Relaxed structures from a DFT study of interstitial O near the interface of amorphous ZrO2 on amorphous Al2O3

They can include metastable forms and reference structures, such as a clean host or a free molecule. Learned potentials proposed many of the starting structures, and made any amorphous part.

A periodic cell (Al52O159Zr40, charge -2), relaxed in r2SCAN:
251
Lattice="11 0 0 0 11 0 0 0 23.5601" pbc="T T T"
Al 7.723 5.693 -0.001
Al 3.271 7.13 0.047
O 0.699 4.507 0.126
Zr 0.014 6.556 0.152
Zr 4.612 2.281 0.429
Zr 1.096 9.455 0.37
O 9.602 3.095 0.504
O 3.719 5.402 0.516
O 2.291 0.144 0.562
O 7.073 7.229 0.559
Zr 8.11 1.796 0.814
O 10.079 8.28 1.049
Zr 4.457 9.988 1.009
Zr 8.02 8.913 1.063
O 1.67 7.536 1.228
O 4.364 7.769 1.384
O 8.578 10.938 1.402
O 7.423 4.957 1.619
O 0.835 1.942 1.657
O 6.285 9.818 1.743
Zr 5.335 5.806 1.882
O 4.311 1.089 1.986
O 4.982 3.684 2.007
O 10.225 5.864 2.106
Zr 10.973 3.812 2.164
O 0.768 9.765 2.391
O 6.921 1.617 2.55
O 3.329 9.874 2.68
Zr 2.061 0.591 2.766
O 1.589 4.314 3.074
Zr 10.614 8.017 3.068
O 8.469 8.937 3.119
Zr 2.942 7.931 3.218
O 3.905 6.141 3.356
O 6.612 6.69 3.384
Zr 7.364 10.787 3.444
Zr 8.227 5.319 3.455
Zr 5.152 2.393 3.599
O 9.458 3.578 3.574
O 1.242 7.024 3.872
O 3.259 1.605 4.108
O 9.036 0.687 4.2
O 6.897 3.895 4.239
O 9.36 6.932 4.398
O 0.949 0.716 4.461
O 6.039 9.549 4.464
Zr 2.613 5.022 4.62
O 4.359 3.922 4.705
Zr 7.438 7.955 4.912
Zr 8.321 2.463 5.034
O 10.895 8.931 4.964
O 6.471 1.387 5.075
O 3.395 8.412 5.106
O 1.776 3.403 5.633
Zr 10.366 10.799 5.552
O 7.484 5.948 5.697
O 8.471 9.607 5.705
Zr 2.303 1.395 5.979
Zr 5.755 4.766 6.025
Zr 10.84 7.15 6.11
O 1.552 5.94 6.184
Zr 4.735 9.432 6.154
O 4.12 0.406 6.251
O 9.993 1.917 6.28
O 10.159 5.159 6.294
O 4.108 5.931 6.474
O 7.693 3.423 6.723
O 6.452 8.281 6.672
O 1.253 10.846 6.772
O 4.837 3.257 7.215
Zr 0.715 4.112 7.224
Zr 5.69 1.401 7.498
Zr 8.46 5.209 7.541
O 1.046 8.085 7.495
O 9.316 7.317 7.626
O 9.887 10.459 7.615
O 7.727 0.801 7.665
Zr 7.764 9.679 7.67
Zr 2.821 6.908 7.759
O 1.568 2.311 7.893
O 5.774 10.333 7.904
O 6.391 5.281 7.988
O 3.724 8.741 7.969
Zr 9.499 1.605 8.278
O 9.989 3.709 8.418
Zr 0.719 9.89 8.493
O 1.541 5.399 8.553
O 3.959 0.983 8.814
Zr 5.07 4.214 9.101
O 6.139 2.419 9.263
O 10.976 0.76 9.534
O 8.591 5.563 9.549
O 4.105 6.067 9.498
O 8.293 9.279 9.551
Zr 4.329 10.033 9.57
Zr 2.255 1.772 9.776
O 3.192 3.645 9.801
O 2.18 10.45 9.813
Zr 9.4 7.482 9.893
O 8.885 2.184 10.136
O 10.997 8.77 10.073
O 2.197 7.385 10.217
O 5.764 8.483 10.2
Zr 2.084 5.362 10.535
O 0.787 3.716 10.625
Zr 9.589 4.061 10.63
O 5.91 10.969 10.569
O 5.601 4.046 11.128
O 10.658 6.076 11.082
Zr 5.707 1.842 11.18
Zr 4.541 7.268 11.171
O 3.752 1.545 11.385
O 3.618 9.083 11.378
Zr 10.165 0.827 11.492
O 8.323 7.681 11.493
Zr 7.146 9.561 11.548
Zr 1.553 8.946 11.57
O 1.311 1.448 11.735
O 8.198 0.367 11.979
O 8.25 4.469 12.165
O 3.246 5.906 12.216
O 10.175 2.718 12.267
Al 0.886 3.16 12.345
Al 6.531 4.833 12.346
O 6.201 6.584 12.323
O 0.001 10.123 12.325
Al 2.779 1.237 12.881
Al 10.828 6.264 12.852
O 6.564 2.167 12.986
O 1.165 7.456 13.019
O 5.662 9.698 13.121
O 0.73 4.778 13.177
Al 7.761 7.274 13.191
O 2.256 10.461 13.326
O 7.987 9.027 13.399
O 2.235 2.908 13.506
Al 8.17 1.325 13.577
O 9.217 6.23 13.711
O 4.271 0.875 13.825
Al 2.792 6.595 13.817
O 9.895 0.75 13.869
O 6.662 4.594 14.108
O 3.636 8.145 14.112
Al 0.412 10.658 14.074
Al 8.453 4.52 14.189
Al 3.969 10.012 14.16
Al 5.708 1.582 14.434
O 8.716 2.803 14.499
O 4.425 5.816 14.696
Al 6.858 9.66 14.651
O 7.074 0.482 14.777
Al 1.578 4.084 14.812
O 6.823 7.307 14.912
O 0.942 1.169 15.075
Al 10.304 2.103 15.107
O 1.978 5.83 15.236
Al 4.951 7.516 15.193
Al 5.445 4.589 15.372
O 10.838 9.627 15.386
O 10.898 3.821 15.491
O 5.276 9.405 15.586
O 5.315 2.778 15.69
O 3.275 10.829 15.829
O 8.478 5.127 15.995
O 8.133 9.248 15.98
Al 2.343 1.309 16.134
O 2.475 3.188 16.118
Al 8.174 7.458 16.154
O 9.939 7.097 16.412
O 9.707 1.234 16.534
Al 10.264 5.197 16.599
Al 9.28 10.445 16.588
Al 0.052 8.459 16.675
O 4.248 7.277 16.854
Al 2.348 6.268 16.971
O 5.886 4.915 17.103
Al 4.398 10.241 17.11
O 1.616 7.908 17.331
Al 5.586 2.318 17.434
Al 7.663 4.698 17.537
O 0.762 5.503 17.505
O 7.299 2.868 17.636
O 5.433 0.621 17.673
O 7.312 7.143 17.692
Al 8.617 1.719 17.799
O 10.348 9.69 17.815
O 8.082 0.066 17.904
O 2.557 1.532 17.869
Al 2.553 3.361 17.914
Al 5.554 7.584 18
O 3.204 5.125 18.077
O 9.632 4.405 18.151
O 5.459 9.278 18.262
O 2.957 10.072 18.314
O 4.448 3.124 18.61
Al 4.913 4.943 18.648
Al 2.13 8.668 18.845
Al 6.758 10.355 18.805
O 1.172 3.504 19.096
Al 0.196 5.014 19.172
O 7.637 5.158 19.281
Al 2.687 0.497 19.379
O 9.215 2.103 19.386
O 5.267 6.554 19.37
Al 10.676 10.371 19.412
Al 7.978 7.038 19.456
O 0.853 0.63 19.672
O 9.691 6.974 19.683
O 7.592 8.934 19.652
Al 8.829 3.886 19.808
O 0.702 9.007 19.848
O 1.112 6.249 20.127
O 3.045 7.922 20.134
O 6.674 0.457 20.302
O 2.73 1.98 20.443
Al 0.972 2.279 20.361
O 5.336 4.427 20.468
Al 3.954 3.2 20.567
Al 0.009 7.572 20.592
O 9.459 10.796 20.59
Al 8.257 1.287 20.711
O 3.737 10.633 20.714
O 10.281 4.286 20.752
Al 2.684 6.31 20.968
O 7.826 3.061 21.057
Al 5.707 6.097 21.171
O 7.216 7.028 21.159
O 2.953 4.52 21.311
Al 5.241 0.306 21.445
Al 7.208 8.772 21.354
Al 3.942 8.887 21.357
O 5.033 2.237 21.606
O 5.62 9.392 21.742
Al 6.356 3.477 21.837
O 4.297 6.955 21.923
O 0.417 2.393 22.074
O 0.057 8.081 22.306
Al 9.489 10.631 22.337
O 8.43 1.02 22.489
Al 10.327 3.852 22.543
O 6.379 5.092 22.588
O 1.924 6.343 22.619
O 8.358 9.299 22.593
O 9.378 5.503 22.952
O 3.077 8.93 23.012
Al 2.458 4.546 23.085
O 0.021 10.961 23.093
O 5.063 0.384 23.225
O 2.725 2.775 23.419
Al 1.236 1.528 23.485
O 6.56 2.725 23.499

A periodic cell (Al52O159Zr40), relaxed in r2SCAN:
251
Lattice="11 0 0 0 11 0 0 0 23.5601" pbc="T T T"
O 0.689 4.491 0.137
Al 3.267 7.114 0.079
Zr 0.009 6.543 0.157
Zr 4.61 2.242 0.422
Zr 1.105 9.449 0.371
O 9.592 3.081 0.52
O 7.051 7.228 0.511
O 2.304 0.136 0.56
O 3.709 5.391 0.554
Zr 8.115 1.771 0.817
O 10.088 8.275 1.046
Zr 4.479 9.961 1.031
Zr 8.021 8.884 1.065
O 1.649 7.534 1.276
O 4.367 7.757 1.404
O 8.586 10.915 1.425
O 7.439 4.976 1.586
O 0.842 1.927 1.651
O 6.306 9.797 1.749
Zr 5.355 5.776 1.86
O 4.323 1.067 1.99
O 5.002 3.658 1.994
O 10.221 5.853 2.111
Zr 0.006 3.785 2.155
O 0.773 9.797 2.387
O 6.95 1.602 2.587
Zr 2.093 0.589 2.75
O 3.341 9.858 2.705
Zr 10.664 8.034 3.046
O 1.624 4.295 3.07
O 8.507 8.92 3.106
Zr 2.985 7.92 3.244
Zr 8.305 5.347 3.384
O 3.952 6.139 3.367
O 6.651 6.705 3.369
Zr 7.459 10.775 3.436
Zr 5.188 2.379 3.588
O 9.503 3.609 3.574
O 1.274 7.04 3.915
O 3.324 1.56 4.133
O 9.089 0.77 4.156
O 6.954 3.931 4.199
O 0.967 0.793 4.416
O 9.414 6.959 4.389
O 6.056 9.584 4.42
Zr 2.663 5.002 4.596
O 4.411 3.916 4.68
Zr 7.473 7.952 4.856
O 10.914 8.965 4.943
Zr 8.372 2.514 5.017
O 6.492 1.462 5.172
O 3.452 8.412 5.151
Zr 10.419 10.848 5.487
O 8.466 9.721 5.592
O 1.825 3.433 5.678
O 7.563 5.993 5.679
Zr 5.851 4.791 5.94
Zr 2.321 1.432 5.962
Zr 10.922 7.175 6.07
Zr 4.799 9.527 6.09
O 1.627 5.945 6.17
O 10.029 1.968 6.262
O 10.226 5.186 6.305
O 4.114 0.476 6.403
O 4.181 5.941 6.414
O 6.523 8.357 6.636
O 7.699 3.488 6.706
O 1.246 10.89 6.697
O 4.901 3.342 7.169
Zr 0.777 4.19 7.257
Zr 5.862 1.556 7.444
O 1.152 8.145 7.42
Zr 8.514 5.274 7.538
Zr 7.855 9.734 7.55
Zr 2.934 6.973 7.616
O 9.415 7.356 7.634
O 9.935 10.454 7.551
O 7.845 0.85 7.678
O 1.542 2.339 7.934
O 6.45 5.418 7.932
O 3.841 8.78 7.9
O 5.88 10.44 7.858
Zr 9.62 1.633 8.26
O 10.037 3.764 8.438
Zr 0.773 9.918 8.434
O 1.501 5.617 8.575
O 4.279 1.279 9.037
Zr 5.133 4.337 8.991
O 6.364 2.644 9.175
O 4.09 6.175 9.426
Zr 4.39 10.199 9.367
O 2.339 10.742 9.387
O 10.959 0.68 9.546
O 8.336 9.239 9.483
O 8.645 5.627 9.571
O 3.219 3.789 9.662
Zr 2.301 1.889 9.799
Zr 9.52 7.488 9.923
O 8.974 2.188 10.134
O 0.128 8.756 10.07
O 5.608 8.632 10.29
Zr 2.114 5.416 10.492
O 2.411 7.566 10.486
O 5.936 0.04 10.62
Zr 9.618 4.059 10.627
O 0.905 3.705 10.653
Zr 5.597 1.968 10.972
O 5.558 4.152 11.043
O 10.729 6.072 11.108
Zr 4.506 7.228 11.165
Zr 7.284 9.643 11.219
O 3.379 9.91 11.302
Zr 10.187 0.848 11.474
O 3.693 1.827 11.495
O 8.495 7.855 11.61
O 1.309 1.388 11.724
Zr 1.507 8.953 11.784
O 8.236 0.323 11.945
O 8.254 4.452 12.126
O 6.216 6.562 12.215
O 10.207 2.734 12.263
Al 6.537 4.815 12.282
O 3.234 5.896 12.257
O 3.806 8.979 12.338
Al 0.913 3.155 12.379
O 10.874 10.078 12.357
Al 2.745 1.18 12.889
O 6.438 2.103 12.862
Al 10.781 6.238 12.9
Al 7.587 7.347 13.142
O 1.111 7.427 13.128
O 0.697 4.752 13.239
O 6.998 9.089 13.182
Al 8.078 1.347 13.505
O 2.01 10.469 13.5
O 2.172 2.812 13.602
O 9.114 6.285 13.695
O 4.227 0.567 13.763
O 9.795 0.767 13.867
Al 2.734 6.531 13.897
O 6.617 4.608 14.04
Al 0.261 10.691 14.134
Al 8.398 4.552 14.167
Al 5.574 1.514 14.323
Al 3.542 9.937 14.412
O 8.615 2.821 14.452
O 3.374 8.102 14.469
O 6.984 0.462 14.684
O 4.386 5.836 14.685
Al 6.831 9.691 14.844
Al 1.498 4.015 14.882
O 6.769 7.286 14.919
Al 10.174 2.109 15.127
O 0.783 1.171 15.185
Al 5.401 4.579 15.304
O 1.936 5.736 15.306
Al 4.881 7.5 15.273
O 5.173 9.446 15.439
O 10.745 9.616 15.428
O 5.201 2.78 15.531
O 10.793 3.809 15.516
O 8.177 9.165 15.862
O 3.079 10.793 15.942
O 8.4 5.183 15.984
Al 8.165 7.298 16.115
O 2.375 3.147 16.206
Al 2.168 1.295 16.253
O 9.943 7.058 16.401
O 9.553 1.191 16.508
Al 10.209 5.165 16.632
Al 9.283 10.388 16.577
Al 0.027 8.426 16.703
O 4.322 7.288 16.936
Al 2.229 6.206 17.027
O 5.822 4.836 17.068
Al 4.33 10.291 17.172
Al 5.469 2.391 17.316
O 1.599 7.883 17.346
O 5.275 0.719 17.473
O 7.211 2.82 17.55
Al 7.613 4.624 17.52
O 0.674 5.478 17.57
O 7.331 7.125 17.701
Al 8.457 1.619 17.777
O 10.317 9.661 17.841
O 7.994 10.936 17.854
O 2.449 1.503 17.964
Al 2.503 3.342 17.994
O 9.538 4.337 18.121
O 3.149 5.142 18.125
Al 5.603 7.61 18.059
O 5.511 9.332 18.215
O 2.954 10.04 18.389
O 4.372 3.132 18.599
Al 4.871 4.954 18.645
Al 2.12 8.623 18.872
Al 6.858 10.202 18.928
O 1.117 3.504 19.153
Al 0.109 5.013 19.239
O 9.095 2.024 19.34
O 7.574 5.08 19.266
O 5.3 6.55 19.402
Al 10.665 10.339 19.438
Al 2.654 0.465 19.458
Al 7.977 6.911 19.48
O 9.708 6.823 19.671
O 7.606 8.791 19.724
O 0.825 0.591 19.765
Al 8.772 3.803 19.785
O 0.67 8.952 19.845
O 1.094 6.203 20.182
O 3.033 7.882 20.159
O 6.663 0.39 20.3
Al 0.958 2.264 20.4
O 2.71 1.962 20.492
O 5.313 4.396 20.466
Al 3.939 3.179 20.583
Al 10.985 7.523 20.603
O 9.412 10.743 20.581
Al 8.226 1.244 20.731
O 10.207 4.221 20.749
O 3.72 10.596 20.762
Al 2.667 6.279 21.002
O 7.798 3.01 21.07
Al 5.679 6.045 21.197
O 7.247 6.904 21.22
O 2.949 4.499 21.347
Al 7.206 8.647 21.436
Al 3.932 8.843 21.387
Al 5.237 0.26 21.456
O 5.025 2.193 21.605
O 5.626 9.329 21.733
Al 6.336 3.434 21.849
O 4.29 6.928 21.95
O 0.4 2.388 22.1
O 0.033 8.053 22.302
Al 9.493 10.591 22.331
O 8.432 0.977 22.5
Al 10.303 3.834 22.552
O 6.319 5.036 22.625
O 8.369 9.257 22.607
O 1.921 6.333 22.659
O 9.378 5.489 22.945
O 3.074 8.903 23.039
Al 2.455 4.529 23.115
O 0.03 10.937 23.075
O 5.082 0.339 23.232
O 2.726 2.759 23.436
Al 1.24 1.513 23.481
O 6.559 2.676 23.506
Al 7.707 5.694 23.501

A periodic cell (Al52O159Zr40), relaxed in r2SCAN:
251
Lattice="11 0 0 0 11 0 0 0 23.5601" pbc="T T T"
O 0.692 4.5 0.132
Al 3.27 7.125 0.076
Zr 0.012 6.549 0.157
Zr 4.611 2.252 0.423
Zr 1.103 9.455 0.374
O 9.595 3.088 0.51
O 3.713 5.401 0.546
O 7.069 7.234 0.519
O 2.302 0.141 0.569
Zr 8.114 1.786 0.816
Zr 4.469 9.976 1.03
O 10.087 8.276 1.053
Zr 8.03 8.892 1.068
O 1.655 7.54 1.262
O 4.366 7.766 1.406
O 8.578 10.928 1.424
O 7.43 4.97 1.599
O 0.835 1.928 1.657
O 6.299 9.8 1.752
Zr 5.345 5.783 1.871
O 4.339 1.07 1.99
O 4.993 3.666 1.995
O 10.217 5.852 2.113
Zr 10.99 3.793 2.153
O 0.771 9.786 2.39
O 6.958 1.622 2.593
O 3.338 9.868 2.708
Zr 2.074 0.586 2.761
O 1.613 4.302 3.056
Zr 10.654 8.023 3.058
O 8.491 8.931 3.121
Zr 2.973 7.927 3.244
Zr 8.279 5.329 3.412
O 3.938 6.144 3.372
O 6.638 6.695 3.374
Zr 7.41 10.78 3.419
Zr 5.172 2.391 3.594
O 9.481 3.578 3.568
O 1.27 7.016 3.894
O 3.296 1.58 4.117
O 9.047 0.694 4.23
O 6.93 3.911 4.215
O 9.4 6.947 4.394
O 0.961 0.738 4.451
O 6.06 9.59 4.464
Zr 2.629 5.015 4.594
O 4.382 3.926 4.678
Zr 7.46 7.942 4.877
Zr 8.351 2.484 5.026
O 10.936 8.941 4.954
O 6.467 1.445 5.162
O 3.422 8.402 5.155
Zr 10.415 10.802 5.538
O 1.793 3.412 5.638
O 7.545 5.959 5.674
O 8.514 9.595 5.691
Zr 2.322 1.423 5.964
Zr 5.807 4.786 5.955
Zr 10.884 7.142 6.084
Zr 4.77 9.487 6.127
O 1.587 5.933 6.176
O 10.037 1.946 6.285
O 10.193 5.143 6.284
O 4.113 0.465 6.357
O 4.144 5.929 6.46
O 6.48 8.298 6.648
O 7.702 3.438 6.715
O 1.291 10.861 6.759
O 4.863 3.294 7.162
Zr 0.747 4.125 7.226
Zr 5.798 1.478 7.437
Zr 8.496 5.22 7.535
O 1.096 8.109 7.457
Zr 7.808 9.686 7.592
O 9.944 10.456 7.609
O 7.798 0.801 7.675
Zr 2.864 6.938 7.689
O 9.405 7.277 7.655
O 5.816 10.375 7.83
O 1.624 2.319 7.923
O 6.435 5.361 7.926
O 3.751 8.79 7.989
Zr 9.578 1.6 8.266
O 10.022 3.724 8.44
Zr 0.8 9.901 8.47
O 1.526 5.474 8.551
Zr 5.099 4.295 8.982
O 4.165 1.097 9.062
O 6.263 2.586 9.168
O 4.113 6.13 9.42
O 0.045 0.753 9.538
O 8.399 9.201 9.474
Zr 4.392 10.069 9.526
O 8.6 5.577 9.572
O 3.231 3.703 9.72
Zr 2.273 1.819 9.83
O 2.275 10.503 9.79
Zr 9.507 7.434 9.893
O 8.952 2.152 10.142
O 0.073 8.747 10.051
O 6.322 0.128 10.156
O 5.799 8.572 10.19
O 2.259 7.41 10.279
Zr 2.123 5.351 10.494
O 0.865 3.685 10.65
Zr 9.606 4.043 10.626
Zr 5.602 1.973 11.022
O 5.571 4.09 11.064
O 10.685 6.049 11.091
Zr 4.487 7.289 11.099
Zr 7.366 9.574 11.252
O 5.553 10.837 11.396
Zr 10.215 0.847 11.478
O 3.684 1.783 11.508
O 3.642 9.084 11.474
O 8.511 7.844 11.623
Zr 1.559 8.934 11.599
O 1.297 1.428 11.789
O 8.27 0.296 11.969
O 8.251 4.467 12.135
O 3.265 5.937 12.205
O 6.203 6.582 12.206
O 10.186 2.74 12.277
Al 6.53 4.839 12.277
O 10.955 10.098 12.32
Al 0.894 3.176 12.39
Al 2.751 1.241 12.94
O 6.492 2.135 12.871
Al 10.79 6.274 12.871
O 1.143 7.458 13.035
O 0.707 4.791 13.217
Al 7.587 7.328 13.156
O 7.03 9.07 13.223
O 2.119 10.477 13.423
Al 8.127 1.354 13.501
O 2.207 2.896 13.588
O 9.132 6.298 13.696
O 4.253 0.648 13.825
Al 2.773 6.59 13.822
O 9.839 0.762 13.866
O 6.63 4.633 14.039
Al 8.415 4.556 14.149
Al 0.33 10.68 14.08
O 3.567 8.193 14.155
Al 5.634 1.567 14.344
Al 3.59 10.02 14.439
O 8.648 2.828 14.46
O 7.027 0.493 14.694
O 4.392 5.873 14.663
Al 1.53 4.082 14.863
O 6.786 7.278 14.933
Al 6.865 9.73 14.855
O 0.853 1.188 15.117
Al 10.224 2.121 15.105
Al 4.928 7.54 15.195
Al 5.415 4.627 15.304
O 1.96 5.826 15.261
O 5.2 9.496 15.446
O 10.805 9.634 15.405
O 5.23 2.826 15.539
O 10.831 3.831 15.495
O 8.214 9.184 15.854
O 8.427 5.198 15.975
O 3.067 10.789 15.963
Al 8.192 7.315 16.111
Al 2.192 1.327 16.244
O 2.394 3.187 16.189
O 9.967 7.079 16.397
O 9.622 1.219 16.509
Al 10.232 5.183 16.615
Al 9.321 10.418 16.556
Al 0.05 8.449 16.692
O 4.317 7.361 16.857
Al 2.257 6.244 17.002
O 5.843 4.884 17.064
Al 4.346 10.305 17.184
Al 5.49 2.414 17.316
O 1.621 7.913 17.341
O 5.282 0.743 17.454
O 7.235 2.844 17.534
Al 7.633 4.649 17.508
O 0.708 5.496 17.542
O 7.344 7.156 17.69
Al 8.493 1.651 17.758
O 10.343 9.689 17.825
O 8.015 10.97 17.823
O 2.466 1.535 17.952
Al 2.52 3.378 17.978
Al 5.602 7.625 18.012
O 9.568 4.363 18.114
O 3.178 5.175 18.092
O 5.536 9.349 18.21
O 2.97 10.064 18.397
O 4.391 3.158 18.589
Al 4.892 4.974 18.64
Al 2.127 8.65 18.877
Al 6.891 10.224 18.911
O 1.14 3.534 19.143
Al 0.127 5.04 19.219
O 9.108 2.052 19.332
O 7.591 5.104 19.251
O 5.298 6.58 19.37
Al 10.676 10.366 19.431
Al 2.664 0.493 19.455
Al 7.991 6.942 19.463
O 0.835 0.621 19.75
O 9.723 6.838 19.658
O 7.652 8.829 19.713
Al 8.79 3.831 19.78
O 0.673 8.976 19.845
O 1.111 6.229 20.163
O 3.04 7.907 20.16
O 6.677 0.414 20.281
Al 0.968 2.295 20.393
O 2.721 1.988 20.483
O 5.323 4.425 20.457
Al 3.952 3.202 20.579
Al 10.994 7.54 20.599
O 9.426 10.776 20.577
Al 8.236 1.271 20.723
O 10.23 4.238 20.741
O 3.727 10.623 20.763
Al 2.677 6.299 20.999
O 7.813 3.037 21.066
Al 5.691 6.072 21.186
O 7.248 6.936 21.188
O 2.959 4.516 21.342
Al 5.25 0.279 21.447
Al 7.223 8.675 21.418
Al 3.942 8.867 21.384
O 5.04 2.215 21.595
O 5.64 9.352 21.711
Al 6.349 3.457 21.847
O 4.299 6.945 21.942
O 0.407 2.397 22.095
O 0.035 8.06 22.301
Al 9.494 10.613 22.328
O 8.427 0.995 22.494
Al 10.31 3.845 22.546
O 6.339 5.061 22.611
O 8.376 9.275 22.606
O 1.924 6.344 22.65
O 9.379 5.494 22.944
O 3.082 8.918 23.036
Al 2.458 4.539 23.11
O 0.029 10.948 23.08
O 5.085 0.351 23.226
O 2.726 2.767 23.434
Al 1.24 1.522 23.486
O 6.559 2.697 23.506
Al 7.715 5.692 23.525
